DFT results

Formula; System; Theory; ¹³C hyperfine tensor eigenvalue with the smallest absolute value [MHz]; Principal ¹³C hyperfine coupling constant of intermediate magnitude [MHz]; A(¹³C) principal value (largest in magnitude) [MHz]; Core-polarization contribution to the ¹³C isotropic hyperfine coupling constant [MHz]
4H-carborundum; Cu-for-Si substitution (CuSi), 4H polytype, charge +1, spin 1, on the hexagonal site of Si, about C1 symmetry, nucleus: C with 3 Si at 1.88 to 1.90 Å and 1 Cu at 2.02 Å, 3.27 Å from the atom with the most spin; HSE; -0.69; 4.11; 11.4; -3.31